Simulation summary

β-AlLi, under uniaxial strain of -2% in the [110] direction; LDA; average volume per atom 15 Å³ per atom
Al3Cu (Cmmm); LDA; calculated bandgap 0.0 eV